Calculated properties

TiIrSi in Pnma, at 5 GPa
functional: DFT-r2SCAN
unit-cell parameter a: 6.208 Å
lattice constant b: 3.828 Å
lattice parameter c: 7.170 Å
theoretical density: 10.46 g/cm³
average nearest-neighbor distance ⟨d_NN⟩: 2.464 Å
min. Si–1NN distance: 2.363 Å

Mg2SiO4 in P-3m1, -1.5% uniaxial strain along [1-100]
functional: DFT-r2SCAN
unit-cell parameter a: 5.868 Å
lattice parameter c: 4.782 Å
theoretical density: 3.243 g/cm³
average nearest-neighbor distance ⟨d_NN⟩: 1.762 Å
min. O–1NN distance: 1.616 Å
longest O–neighbour distance in the first coordination sphere: 1.656 Å
expt.: unstrained Mg2SiO4 (forsterite, Pnma): density 3.2 g/cm³ (specific gravity)

Pt9AuSn2 in P4/mmm, tetragonal
functional: DFT-r2SCAN
unit-cell parameter a: 4.002 Å
lattice parameter c: 12.09 Å
theoretical density: 18.78 g/cm³
average nearest-neighbor distance ⟨d_NN⟩: 2.804 Å
min. Sn–1NN distance: 2.786 Å
longest Sn–neighbour distance in the first coordination sphere: 2.886 Å

WCu5 in Amm2, -1.5% biaxial strain in the (100) plane
functional: DFT-r2SCAN
unit-cell parameter a: 4.306 Å
lattice constant b: 2.482 Å
lattice parameter c: 13.67 Å
theoretical density: 11.40 g/cm³
average nearest-neighbor distance ⟨d_NN⟩: 2.482 Å
min. W–1NN distance: 2.482 Å